{"formula": "Rb2NaN", "sg": "C2, #5", "xc": "GGA-PBEsol", "lowest zone-center optical phonon frequency (negative if imaginary) [cm⁻¹]": 57.93}
{"formula": "Be3Cd2S3Se2", "sg": "R3m, #160", "xc": "GGA-PBEsol", "lowest zone-center optical phonon frequency (negative if imaginary) [cm⁻¹]": 31.09}
{"formula": "LuLaO3", "sg": "R-3, #148", "xc": "r²SCAN", "lowest zone-center optical phonon frequency (negative if imaginary) [cm⁻¹]": 110.9, "orientationally averaged electronic relative permittivity εr,∞": 4.139, "static refractive index n(0) averaged over directions": 2.034, "refractive index difference ne − no": -0.044}
{"formula": "Cu2ScLuO2Te2", "sg": "P4mm, #99", "xc": "r²SCAN", "remark": "doubtful", "lowest zone-center optical phonon frequency (negative if imaginary) [cm⁻¹]": 44.00}
{"formula": "SnCdRbKCl6", "sg": "R3, #146", "xc": "r²SCAN", "lowest zone-center optical phonon frequency (negative if imaginary) [cm⁻¹]": 18.73, "orientationally averaged electronic relative permittivity εr,∞": 3.400, "static refractive index n(0) averaged over directions": 1.844, "refractive index difference ne − no": -0.041}
{"formula": "hexagonal-diamond Ge", "sg": "P63/mmc", "case": "+2.4% biaxial strain in the (11-20) plane", "xc": "Tersoff (force field)", "lowest zone-center optical phonon frequency (negative if imaginary) [cm⁻¹]": 110.4}
{"formula": "BiSbIn2O6", "sg": "Pmn21", "case": "+2% uniaxial strain along [001]", "xc": "GGA-PBEsol", "lowest zone-center optical phonon frequency (negative if imaginary) [cm⁻¹]": 61.18, "orientationally averaged electronic relative permittivity εr,∞": 6.389, "static refractive index n(0) averaged over directions": 2.528}
{"formula": "Zr2N2O", "sg": "I4/mmm, #139", "xc": "WC", "lowest zone-center optical phonon frequency (negative if imaginary) [cm⁻¹]": 157.1}
{"formula": "VP4", "sg": "C2/c, #15", "case": "-2.4% equibiaxial strain in (100), other strain components zero", "xc": "GGA-PBEsol", "lowest zone-center optical phonon frequency (negative if imaginary) [cm⁻¹]": 151.1}
{"formula": "Si2S3O", "sg": "C2", "xc": "PET-OMAD-S (machine-learned potential)", "lowest zone-center optical phonon frequency (negative if imaginary) [cm⁻¹]": 96.30}
{"formula": "TiS2", "sg": "R3m, #160", "xc": "rVV10", "lowest zone-center optical phonon frequency (negative if imaginary) [cm⁻¹]": 103.3}
{"formula": "Nb2OSe3", "sg": "P3m1, #156", "xc": "rVV10", "lowest zone-center optical phonon frequency (negative if imaginary) [cm⁻¹]": -493.6}